Calculated properties

Compound	Symmetry	Case	Method	Remark	Result
Ba2ZnGe2S7	P-421m, no. 113	-	derived from HSE06, and from the study of self-trapping (r2SCAN+rVV10, with the carrier's self-interaction removed), with any spin-orbit correction	-	calculated bandgap with any SOC correction, minus the depth of the hole polaron level 2.07 eV
vanadium aluminum nitride V2AlN	P63/mmc, no. 194	-	r2SCAN+rVV10	-	formation energy -0.93 eV/atom
intermetallic RhAu8(301) slab	I4/mmm, no. 139	-	r2SCAN+rVV10	-	E_surf 1.32 J/m²
indium tin sulfide In4SnS4	Pa-3, no. 205	-	r2SCAN meta-GGA	-	magnetization M 0.00 μB per atom
palladium boride Pd16B3	C2/c, no. 15	(111) surface plane	r2SCAN meta-GGA	-	work function φ 4.64 eV
intermetallic Rh3Sn7(211) slab	Im-3m, no. 229	-	r2SCAN meta-GGA	-	E_surf 0.66 J/m²
ordered Mg0.0625Cd0.6875Zn0.25Se	I-42m, no. 121	-	r2SCAN+rVV10	-	density ρ 5.43 g/cm^3; signed distance to the hull of all other phases (positive above) 11 meV per atom; E_coh 2.86 eV/atom
intermetallic Ca8Ga2Al	C2/m, no. 12	-	r2SCAN+rVV10	-	formation energy -0.29 eV/atom
intermetallic Nb7InGa24(100) slab	P4/mmm, no. 123	-	r2SCAN meta-GGA	-	E_surf 1.12 J/m²
barium samarium indium selenide Ba2SmInSe5	Cmc21, no. 36	(021) surface plane	r2SCAN+rVV10	perhaps lowered by a distortion	E_surf 0.64 J/m²
Ni5Ge2	P63cm	-	r2SCAN meta-GGA	-	magnetization M 0.00 μB per atom
strontium bismuth oxide Sr5Bi3O12	P-1, no. 2	(1-12) surface plane	r2SCAN meta-GGA	-	E_surf 0.89 J/m²
Fe7Co	Im-3m	-	r2SCAN meta-GGA	-	largest site-resolved magnetic moment 2.82 μ_B; net magnetization 2.55 T; unsigned degree of spin polarisation at E_F 64 %; magnetic energy difference ΔE = E_other − E_FM (lowest-energy other order) 181 meV per magnetic atom
intermetallic TbPdGa	Pnma, no. 62	-	r2SCAN meta-GGA	-	volume per atom 19.6 Å³ per atom
intermetallic Fe4Co5	I4/mmm, no. 139	-	r2SCAN+rVV10	-	density ρ 8.50 g/cm^3; signed distance to the hull of all other phases (positive above) -2 meV per atom; E_coh 5.16 eV/atom; N(E_F) 0.33 per eV per atom
lanthanum manganese zinc germanide La2Mn3ZnGe4	P42/mcm, no. 132	(201) surface plane	r2SCAN meta-GGA	-	E_surf 1.25 J/m²